Relaxed structures from a DFT study of interstitial O near the interface of amorphous Al2O3 on monolayer MoS2

They can include metastable forms and reference structures, such as a clean host or a free molecule. Learned potentials proposed many of the starting structures, and made any amorphous part.

A periodic cell (Al120H16Mo32O189S64, charge -2), relaxed in HSE06+D3(BJ):
421
Lattice="12.6898 10.9897 0 -12.6898 10.9897 0 0 0 19.6064" pbc="T T T"
S 0.453 7.115 1.536
S 3.637 7.106 1.549
S -7.474 9.863 1.546
S -9.063 12.618 1.548
S 5.21 15.358 1.55
S 0.447 18.112 1.545
S 3.632 18.103 1.543
S 0.43 1.644 1.615
S -4.309 4.368 1.553
S -1.128 4.368 1.552
S 2.03 4.362 1.571
S -5.895 7.116 1.554
S -2.732 7.127 1.552
S 6.801 7.114 1.568
S -10.643 9.862 1.557
S -4.311 9.867 1.558
S -1.169 9.867 1.57
S 2.052 9.858 1.559
S 5.22 9.859 1.558
S 8.385 9.862 1.568
S -5.891 12.617 1.555
S -2.725 12.615 1.568
S 0.421 12.627 1.623
S 3.63 12.613 1.551
S 6.8 12.611 1.556
S 9.969 12.61 1.565
S -7.479 15.358 1.558
S -4.307 15.361 1.564
S -1.133 15.364 1.56
S 2.028 15.363 1.565
S -2.729 18.118 1.567
S -1.166 20.853 1.581
Mo -2.719 3.462 3.094
Mo 0.448 3.474 3.126
Mo 3.624 3.454 3.1
Mo -4.31 6.199 3.09
Mo -1.136 6.208 3.076
Mo 2.04 6.205 3.085
Mo 5.211 6.194 3.101
Mo -9.052 8.941 3.085
Mo 0.435 8.945 3.076
Mo 3.637 8.935 3.089
Mo 6.801 8.949 3.105
Mo -5.894 8.951 3.094
Mo -2.732 8.952 3.106
Mo 9.961 8.952 3.122
Mo -10.647 11.703 3.087
Mo -7.479 11.695 3.086
Mo -4.314 11.697 3.099
Mo -1.151 11.69 3.116
Mo 2.043 11.702 3.09
Mo 5.211 11.696 3.091
Mo 8.379 11.696 3.102
Mo 11.546 11.693 3.114
Mo -5.895 14.443 3.102
Mo 3.624 14.444 3.092
Mo 6.793 14.443 3.094
Mo -2.718 14.451 3.103
Mo 0.446 14.465 3.123
Mo -4.306 17.188 3.104
Mo -1.134 17.197 3.091
Mo 2.04 17.201 3.084
Mo 5.209 17.185 3.091
Mo 0.44 19.938 3.086
S 0.456 1.625 4.645
S -4.309 4.369 4.633
S -1.145 4.403 4.622
S 2.046 4.39 4.642
S -5.895 7.116 4.629
S -2.72 7.114 4.625
S 0.45 7.12 4.617
S 3.623 7.11 4.633
S 6.796 7.115 4.642
S 2.028 9.845 4.583
S -10.65 9.852 4.588
S -7.479 9.866 4.629
S -4.317 9.867 4.644
S -1.135 9.854 4.64
S 5.208 9.866 4.635
S -9.057 12.605 4.619
S -5.901 12.608 4.637
S -2.732 12.618 4.641
S 0.451 12.614 4.644
S 3.628 12.609 4.62
S 6.79 12.614 4.636
S 9.963 12.623 4.635
S -7.482 15.353 4.641
S -4.307 15.355 4.644
S -1.14 15.386 4.635
S 2.048 15.382 4.635
S 5.207 15.355 4.632
S -2.716 18.103 4.642
S 0.456 18.111 4.626
S 3.627 18.105 4.628
S -1.129 20.851 4.649
S 8.376 9.872 4.654
H -10.421 10.626 6.529
H 1.982 10.591 6.568
H -4.335 6.95 6.794
H -4.353 17.983 6.849
H 9.243 13.332 7.238
O 2.352 2.6 7.312
O -1.321 3.562 7.348
H -9.36 13.318 7.302
H -3.377 13.308 7.296
H 3.267 13.334 7.288
O 2.294 13.622 7.303
O 2.308 10.882 7.428
O -1.369 14.57 7.416
O -10.329 10.812 7.473
O -1.027 6.605 7.713
O -4.149 6.875 7.736
O 10.483 9.145 7.709
O -2.122 9.159 7.685
O -7.837 13.073 7.735
O -1.083 17.569 7.735
O -0.302 0.633 7.839
O 4.733 13.043 7.768
O -4.18 17.907 7.793
O 0.622 19.84 7.804
O 0.753 8.911 7.884
O -0.307 11.641 7.88
O 9.543 12.749 7.937
O -3.075 12.719 7.989
O 6.652 15.543 8.026
O -6.032 15.606 8.041
O 3.849 4.79 8.119
Al -0.671 4.922 8.141
O 1.085 5.349 8.071
O -7.531 10.009 8.126
O 3.846 15.797 8.077
O 1.038 16.33 8.064
Al 1.415 1.29 8.161
Al -2.449 7.571 8.214
Al 1.398 12.296 8.178
Al -0.718 15.904 8.231
Al -0.766 20.884 8.239
Al -1.275 2.11 8.271
Al 0.777 7.157 8.318
O 2.728 7.584 8.317
Al -0.687 9.899 8.261
Al 0.671 18.097 8.297
Al -2.476 18.546 8.284
O 2.7 18.568 8.255
Al -10.442 9.286 8.427
O 4.558 9.913 8.433
Al -1.242 13.128 8.352
Al -7.412 14.634 8.413
Al 5.241 14.613 8.405
Al 2.183 15.041 8.434
Al 2.186 4.014 8.467
O -7.035 7.142 8.517
Al 2.516 9.382 8.485
Al -5.56 6.068 8.63
O 5.605 7.153 8.607
Al -7.267 11.659 8.606
Al 5.158 11.622 8.701
Al -5.572 17.101 8.687
Al 3.981 17.443 8.714
Al 3.947 6.417 8.776
O 0.545 2.758 9.055
O 6.823 12.099 9.121
O 0.513 13.737 9.078
Al -6.985 8.796 9.219
O -5.705 12.254 9.2
Al 5.523 8.75 9.38
Al 8.532 12.443 9.384
Al -3.985 12.547 9.515
O -10.316 12.125 9.621
O 2.361 12.111 9.643
O -1.135 4.879 9.868
O -2.608 7.263 9.918
O -1.71 1.984 10.02
O 0.23 7.333 10.013
O -0.654 9.932 10.045
O -1.087 15.904 9.977
O -2.568 18.205 9.978
O 0.224 18.334 9.999
O -0.675 20.908 10.014
O -10.565 9.692 10.133
O 9.369 11.103 10.145
O -1.746 13.043 10.116
O 2.581 14.743 10.118
O 2.6 3.735 10.158
O 6.879 9.399 10.241
O 2.163 9.669 10.238
O -3.236 11.112 10.22
O -7.425 14.407 10.197
O 5.238 14.391 10.194
O -5.12 6.217 10.341
O -5.685 9.348 10.251
O -7.759 11.524 10.39
O -5.1 17.239 10.386
O 3.68 6.162 10.523
O 4.85 11.56 10.501
O 3.76 17.153 10.458
Al 1.55 2.346 10.627
Al 1.532 13.369 10.623
O 8.011 13.607 10.63
O -8.024 8.659 10.656
O -4.548 13.714 10.734
Al -1.016 3.401 10.796
Al -1.183 6.467 10.779
Al -9.507 11.133 10.813
Al 11.27 11.314 10.83
O 4.652 8.568 10.888
Al 0.591 8.862 10.919
Al -1.414 11.321 10.871
Al 6.2 12.928 10.869
Al -6.388 12.989 10.854
Al -1.035 14.452 10.936
Al -1.111 17.505 10.932
Al 0.584 19.842 10.931
Al 3.108 11.173 10.951
Al 3.981 4.447 11.095
Al -4.388 10.164 11.102
Al 8.247 10.155 11.071
Al 3.96 15.429 11.072
Al -3.785 7.214 11.349
O 0.246 0.91 11.371
O 0.233 11.93 11.391
Al -3.743 18.195 11.39
Al 3.501 18.609 11.49
Al 3.423 7.561 11.63
Al -7.027 10.025 11.595
Al 5.622 9.985 11.728
O 0.448 3.265 11.803
Al -5.9 5.657 11.816
O 9.2 8.902 11.801
O -3.486 8.892 11.893
O -5.592 11.262 11.931
O 0.479 14.277 11.86
Al -5.853 16.674 11.865
O 7.046 11.213 11.976
O 1.853 18.952 11.965
O -2.218 3.632 12.08
O -2.472 6.304 12.122
O 1.765 7.938 12.127
O -10.089 12.664 12.134
O 2.593 12.657 12.135
Al 8.775 14.159 12.085
O -0.159 5.712 12.244
Al -3.816 14.242 12.218
O -2.442 17.359 12.238
O 5.314 4.997 12.283
O -0.62 8.423 12.321
O -8.79 10.362 12.275
O -2.138 14.732 12.265
O 5.266 15.983 12.315
O 3.89 10.353 12.39
O -0.083 16.798 12.395
O -0.566 19.414 12.362
O -2.005 10.865 12.535
O 10.645 10.887 12.464
O 2.854 4.394 12.609
O -6.765 13.337 12.596
O 5.863 13.304 12.621
O 2.903 15.297 12.58
O -5.025 4.365 12.691
O -4.986 6.85 12.753
O 7.735 6.872 12.81
O -4.981 15.401 12.787
Al 0.753 1.556 12.922
Al 0.788 12.554 12.931
O -6.476 9.113 13.049
Al 0.971 4.441 13.088
Al -1.787 5.031 13.134
Al 0.472 7.16 13.126
Al -2.085 9.146 13.092
Al 10.582 9.168 13.072
Al 1.026 15.474 13.141
O 4.082 18.178 13.138
O 6.174 9.077 13.17
O 8.783 12.826 13.198
O 4.011 7.136 13.3
O -3.846 12.848 13.263
Al 0.812 18.33 13.303
Al -1.66 16.225 13.351
Al 3.177 2.757 13.575
Al -5.611 12.284 13.594
Al 7.051 12.274 13.618
Al 3.211 13.709 13.607
Al -9.559 10.927 13.704
Al -2.371 12.058 13.742
Al 10.268 12.057 13.687
Al 6.034 14.823 13.727
Al -6.612 14.854 13.707
Al 3.133 10.817 13.84
O 1.402 11.019 13.791
O -11.309 11.088 13.859
Al 3.543 16.586 13.861
O -0.752 1.603 14.011
Al 3.379 5.6 13.986
Al -7.807 8.5 13.992
O 1.441 2.896 14.102
Al -4.637 5.784 14.122
O 1.553 5.896 14.092
Al 4.902 8.407 14.138
O -0.685 12.537 14.09
O 1.728 16.853 14.052
O 1.477 13.845 14.151
Al -4.576 16.808 14.193
O -0.553 4.377 14.304
O -3.096 4.899 14.335
O 4.32 3.928 14.448
O 9.268 8.898 14.364
O -3.243 8.624 14.479
O -8.912 12.341 14.515
O 4.308 14.86 14.509
O -0.48 15.343 14.453
O -3.048 15.88 14.465
O -0.619 7.12 14.646
O 3.757 12.256 14.603
Al -5.258 9.163 14.678
Al 7.463 9.216 14.712
O -8.996 9.612 14.731
O -5.756 10.928 14.738
O 1.32 19.342 14.732
O -1.087 20.692 14.73
O -0.997 9.711 14.836
O 6.886 10.956 14.796
O -5.846 13.63 14.819
O 6.855 13.631 14.824
O -6.142 16.289 14.844
O 6.516 16.266 14.78
O -1.006 17.845 14.821
O 3.618 9.47 14.888
Al 0.23 10.919 15.072
Al -12.595 10.957 15.058
O -2.93 11.369 15.209
O 9.774 11.45 15.208
O -6.713 8.254 15.331
Al -0.208 2.837 15.374
Al -0.128 13.775 15.404
O 6.009 8.258 15.47
O 3.769 16.972 15.614
Al -0.028 5.623 15.69
O -4.306 6.599 15.749
O 3.598 5.858 15.782
Al -2.644 7.132 15.755
O -4.228 17.605 15.822
Al -0.171 19.321 15.793
Al 9.922 9.763 15.945
Al -0.182 16.505 15.942
Al -0.197 8.344 15.955
Al -10.236 9.331 15.964
Al -2.748 9.761 16.02
Al -2.511 17.933 15.988
Al -2.887 4.387 16.056
Al -2.891 15.241 16.136
O 0.305 1.312 16.215
O -1.999 2.862 16.199
Al 4.324 4.299 16.238
O 1.099 9.589 16.174
O -1.987 13.723 16.224
O 0.461 12.226 16.264
Al -8.725 12.33 16.289
Al 4.073 12.38 16.344
O -1.754 5.691 16.419
O -4.53 9.616 16.385
O 8.17 9.674 16.449
Al 4.231 15.41 16.369
O 0.585 4.091 16.476
Al 2.838 9.471 16.457
O 0.777 20.844 16.498
Al -5.739 5.548 16.566
O 0.909 6.967 16.621
Al -5.739 10.982 16.585
Al 7.025 11.047 16.634
Al -5.784 13.714 16.585
Al 6.947 13.783 16.586
O 0.553 14.978 16.632
Al -5.669 16.489 16.625
O 3.281 2.945 16.698
O -1.831 8.349 16.744
Al -2.944 12.32 16.682
Al 9.799 12.395 16.673
O 3.284 13.885 16.736
O 0.794 17.808 16.724
O -1.834 19.367 16.708
O -4.459 4.189 16.801
O -7.061 12.284 16.814
O -4.468 15.081 16.843
O -1.817 16.474 16.78
Al 2.561 17.585 16.785
O -9.815 11.072 16.893
O 5.7 12.314 16.893
Al -7.364 8.095 16.963
O -9.278 8.164 17.007
O -6.879 15.07 17.045
O 5.797 15.096 17.023
Al 2.586 6.547 17.085
Al 5.534 8.078 17.149
O 2.996 11.127 17.146
O -4.634 12.388 17.117
O 8.11 12.476 17.128
O 3.579 8.094 17.288
O -6.912 9.773 17.543
O -2.224 10.938 17.509
O 10.495 11.001 17.485
Al -11.474 11.484 17.502
Al 1.902 3.673 17.555
O -6.584 6.714 17.559
Al 1.965 14.682 17.575
O 6.254 6.656 17.687
O 5.865 9.787 17.665
Al 1.363 11.704 17.654
O 2.886 16.134 17.761
H -7.636 10.272 17.929
H -1.422 10.828 18.044
O 2.586 5.16 18.113
H 11.251 10.913 18.08
H 5.324 10.222 18.325
O 1.516 2.163 18.427
O 1.585 13.253 18.586
O 0.341 10.785 18.691
H 0.223 20.912 18.844
O -12.367 10.873 18.888
H 0.534 9.908 19.011
H 1.004 2.126 19.244
H 1.026 13.251 19.38
